First-principles data

Q: What does SevenNet-0 (machine-learned potential) give for Sc2Mo4Al3C3 (Cmcm) (+1.6% biaxial strain in the (001) plane, other dimensions held)?
A: The E_strained − E_unstrained is 8.043 meV/atom and the average in-plane normal stress (+ tensile, − compressive) is 5.376 GPa.